AMSET without the carriers' screening of phonons (r²SCAN's bands fitted to HSE06's, with spin-orbit coupling) run on trigonal In2Bi4S9 (#165) finished: hole mobility at 600 K (AMSET) = 12 cm2/V·s, p-type PF_max (AMSET, 600 K) = 3.1 μW/(cm K²), p-type Seebeck coefficient S (10¹⁹ cm⁻³, 600 K, AMSET) = 313 μV K⁻¹, peak p-type ZT at 600 K with an assumed lattice thermal conductivity = 0.17, μh (AMSET, 600 K, second-best axis) = 10 cm2/V·s, hole POP scattering rate at 600 K (undoped crystal) = 210.7 per ps
AMSET without the carriers' screening of phonons (r²SCAN's bands fitted to HSE06's, without spin-orbit coupling) run on InP, temperature: 600, bands: hse06, carriers: holes, doping: 19 finished: hole mobility at 600 K (AMSET) = 55 cm2/V·s, μh (AMSET, 600 K, second-best axis) = 55 cm2/V·s, ratio of POP to total scattering rate for holes in the pristine crystal at T = 600 K = 89 %, hole POP scattering rate at 600 K (undoped crystal) = 60.5 per ps, μh (p = 10¹⁹ cm⁻³, 600 K, AMSET) = 40 cm2/V·s, AMSET-predicted p-type electrical conductivity at a carrier density of 10¹⁹ cm⁻³ and T = 600 K = 64 S/cm
AMSET without the carriers' screening of phonons (r²SCAN's bands fitted to HSE06's, with spin-orbit coupling) run on tetragonal ZnHgMg2Se4 (#121) finished: hole mobility at 600 K (AMSET) = 6 cm2/V·s, p-type PF_max (AMSET, 600 K) = 7.4 μW/(cm K²), p-type Seebeck coefficient S (10¹⁹ cm⁻³, 600 K, AMSET) = 443 μV K⁻¹, peak p-type ZT at 600 K with an assumed lattice thermal conductivity = 0.33, μh (AMSET, 600 K, second-best axis) = 7 cm2/V·s, hole POP scattering rate at 600 K (undoped crystal) = 265.4 per ps
AMSET without the carriers' screening of phonons (r²SCAN's bands fitted to HSE06's, with spin-orbit coupling) run on orthorhombic AlKH2 (#63) finished: hole mobility at 600 K (AMSET) = 10 cm2/V·s, p-type PF_max (AMSET, 600 K) = 14.4 μW/(cm K²), p-type Seebeck coefficient S (10¹⁹ cm⁻³, 600 K, AMSET) = 489 μV K⁻¹, peak p-type ZT at 600 K with an assumed lattice thermal conductivity = 0.67, μh (AMSET, 600 K, second-best axis) = 0.0 cm2/V·s, hole POP scattering rate at 600 K (undoped crystal) = 350.8 per ps
AMSET without the carriers' screening of phonons (r²SCAN's bands fitted to HSE06's, with spin-orbit coupling) run on orthorhombic PdCuSbS3 (#19) finished: hole mobility at 600 K (AMSET) = 16 cm2/V·s, p-type PF_max (AMSET, 600 K) = 19.2 μW/(cm K²), p-type Seebeck coefficient S (10¹⁹ cm⁻³, 600 K, AMSET) = 457 μV K⁻¹, peak p-type ZT at 600 K with an assumed lattice thermal conductivity = 0.76, μh (AMSET, 600 K, second-best axis) = 14 cm2/V·s, hole POP scattering rate at 600 K (undoped crystal) = 100.4 per ps
AMSET without the carriers' screening of phonons (r²SCAN's bands fitted to HSE06's, with spin-orbit coupling) run on rhombohedral Pb2TeS (#166) finished: hole mobility at 600 K (AMSET) = 127 cm2/V·s, p-type PF_max (AMSET, 600 K) = 19.9 μW/(cm K²), p-type Seebeck coefficient S (10¹⁹ cm⁻³, 600 K, AMSET) = 226 μV K⁻¹, peak p-type ZT at 600 K with an assumed lattice thermal conductivity = 0.45, μh (AMSET, 600 K, second-best axis) = 146 cm2/V·s, hole POP scattering rate at 600 K (undoped crystal) = 100.7 per ps
AMSET without the carriers' screening of phonons (r²SCAN's bands fitted to HSE06's, without spin-orbit coupling) run on chalcopyrite GaAgSe2 (#122), temperature: 600, bands: hse06, carriers: holes, doping: 19 finished: hole mobility at 600 K (AMSET) = 13 cm2/V·s, μh (AMSET, 600 K, second-best axis) = 12 cm2/V·s, ratio of POP to total scattering rate for holes in the pristine crystal at T = 600 K = 91 %, hole POP scattering rate at 600 K (undoped crystal) = 144.7 per ps, μh (p = 10¹⁹ cm⁻³, 600 K, AMSET) = 11 cm2/V·s, AMSET-predicted p-type electrical conductivity at a carrier density of 10¹⁹ cm⁻³ and T = 600 K = 17 S/cm
AMSET without the carriers' screening of phonons (r²SCAN's bands fitted to HSE06's, with spin-orbit coupling) run on rhombohedral AlGaSb2 (#160) finished: hole mobility at 600 K (AMSET) = 274 cm2/V·s, p-type PF_max (AMSET, 600 K) = 42.2 μW/(cm K²), p-type Seebeck coefficient S (10¹⁹ cm⁻³, 600 K, AMSET) = 326 μV K⁻¹, peak p-type ZT at 600 K with an assumed lattice thermal conductivity = 1.33, μh (AMSET, 600 K, second-best axis) = 282 cm2/V·s, hole POP scattering rate at 600 K (undoped crystal) = 14.2 per ps